First-principles data

PdAl (space group P213), C_i-v_Al complex | GGA-PBEsol (remark: not checked against measurements) | defect formation energy relative to the lowest-energy C site at the Pd-rich limit where a native defect becomes spontaneous 0.31 eV | defect formation energy relative to the lowest-energy C site at the Al-rich limit where a native defect becomes spontaneous 1.91 eV | relative formation energy of C (most stable site = 0) at chemical potentials midway between the two limits 1.11 eV